Simulation summary

Mo(110)-(2×1) with 0.5 ML of O in threefold hollow sites, Hf atom (in C12H30HfN3; bonded to 3 N, and to 2 O of the surface) of reacted Hf(NEt2)4 (split into C12H30HfN3 (on O) and C4H10N (on Mo)), adsorbed at a surface density of 0.55 × 10¹⁴ per cm² by r2SCAN+rVV10 (remark: other products may be lower) => shortest Hf–N bond 2.04 angstrom, longest Hf-N bond distance 2.07 angstrom, minimum adsorbate–substrate bond length d(Hf–O) 2.27 angstrom, maximum bond length r_max(Hf–O_surf) 2.40 angstrom, height z (z = 0 at the top heavy atom of the adsorbate-free surface) 2.0 angstrom
the reaction HCHO* → HCO* + H* on Ru(0001) precovered with 1.9 (Cp) per nm², 1.59 nm² cell by optB88-vdW//rev-vdW-DF2 (remark: the same calculation in rev-vdW-DF2 missed its lab check on clean surfaces' barriers; any barrier to entering the layer is left out; a reactant or product has no intact minimum) => saddle-point energy with respect to the gaseous reactant -1.18 eV
the reaction AlH(CH3)I* → AlH(CH3)* + I* on Al/Cu-terminated θ-CuAl2(101) by harmonic transition-state theory on r2SCAN+rVV10//rev-vdW-DF2 (remark: the same calculation in rev-vdW-DF2 missed its lab check on barriers; the saddle has no imaginary mode on a rigid slab) => log10 of the forward rate constant in s⁻¹ at 200 °C 12.8, log10 of the forward rate constant in s⁻¹ at 300 °C 12.8, log10 of the forward rate constant in s⁻¹ at 400 °C 12.8, log10 of the reverse reaction rate per site in s⁻¹ at unit coverages and 300 °C 11.6, reactive sticking coefficient at 300 °C (log10) 0.0
hafnon (hafnium silicate), palladium replacing silicon (Pd_{Si}) by DD-RSH-CAM => lowest value of q among the stable charge states -4 e
Ge dangling bond back-bonded to two Ge and one O near the HfO2/Ge(001) interface, 0.4 Å into the Ge from interface 2, the lower (001) face of Ge against HfO2, total charge 0, reaction: Ge-H + H′2 → Ge-H′ + HH′ by RPBE (remark: one path at one site in one model; an end point may not be fully relaxed; more than one step, with one saddle converged; not checked against measurements) => reverse reaction barrier 0.51 eV
monoclinic HfO2 in P21/c, In on Hf's site next to S on O's site, charge 0, spin 1/2, on the O site with 3 Hf at a mean 2.08 Å, about C1 symmetry, nucleus: Hf with 7 O at 2.07 to 2.24 Å and 1 S at 2.82 Å, 2.82 Å from the atom with the most spin by DD-PBE0 on HSE06 geometries (remark: this charge is never the stable one; the isotropic part lacks core polarization) => ¹⁷⁷Hf Fermi contact hyperfine interaction -12.3 MHz, ¹⁷⁷Hf anisotropic hyperfine parameter b (A∥ = a + 2b) 0.36 MHz
m-ZrO2(-111) fluorinated to 18.0 F per nm², reaction Zr* + 4 F* + HCl(g) → Zr vacancy + ZrF3Cl(g) + HF(g) at a top Zr atom (originally bonded to 6 F; already out on the surface, 6.4 Å from its lattice site), after surface restructuring, in a cell of 1.33 nm² by RPBE//r2SCAN+rVV10 (remark: r2SCAN+rVV10 missed its lab check on which materials etch; the surface has many rebuilt forms, and lower ones may exist; the surface is metastable, as it has a lower form) => net reaction energy per atom removed 1.13 eV
Cu2Al3 in P-3m1, No. 164, free-standing [10-10] NW (diameter 0.48 nm), Al5Cu4 per period, 9 atoms in total by DFT (r2SCAN) => broken-bond fraction of the ideal bulk-truncated structure (bulk bonds ≤ 3 Å) 47 %, ratio of undercoordinated to total atoms Nuc/N_tot for the ideal bulk truncation 100 %
clean GaAs(110), surface As atom (bonded to 3 Ga, and to Si of the adsorbate; 0.4 Å below the adsorbate-free surface's top heavy atom) beside reacted Si2Cl6 (split into Cl5Si2 (on As) and Cl (on Ga)), adsorbed at a surface density of 0.74 × 10¹⁴ per cm² by HSE06 ΔSCF on r2SCAN+rVV10 geometries (remark: its lab check passed, but had no case like this; other products may be lower) => As 3d5/2 binding energy shift relative to the substrate peak 0.53 eV
α-quartz SiO2 in P3221, F on O's site next to Hf on Si's site, net spin 1 μB at charge 0 and 0 μB at charge -1, in a metastable form at charge 0 by hybrid DFT (HSE06) (remark: one charge is never the lowest (negative U); it has rearranged away from the named sites; one vibration describes it poorly; such barriers missed their lab check, and real ones can be far lower) => electron capture barrier Eb (classical, CCD, initial charge state q = 0) 0.04 eV, Marcus barrier for electron capture in charge state 0 0.08 eV, Marcus hole-capture barrier, q = -1 0.36 eV
S* on Sc-terminated ScSi(010), a, b, c with c < a < b, 1.7 atoms of S per nm², most favourable site by rev-vdW-DF2 => z(S) − z(top atoms of clean surface) 1.36 angstrom, d_min(S–Si) 2.21 angstrom, S Bader charge -1.34 e
restructured form of adsorbate-free C54-TiSi2(001) after adsorbing 23.0 O per nm², cell area 1.57 nm² by r2SCAN+rVV10 (remark: a rebuilt layer, which a real surface needn't reach; from a provisional projection) => avg. ICOHP(Ti–Si) before modification (intact back bonds, lifted surface Ti bound to 4 added O) -1.65 eV, average ICOHP of the intact Ti–Si back bonds after modification for a lifted surface Ti atom bonded to 4 added O -0.47 eV